Calculated properties

r²SCAN gives MoPt2 (I4/mmm, #139) a D_calc of 17.39 g/cm³, an average nearest-neighbor distance ⟨d_NN⟩ of 2.738 Å, an a-axis length of 3.353 Å, a c of 8.256 Å and a ⟨d_NN⟩ (Mo site, 10-fold coordination) of 2.742 Å.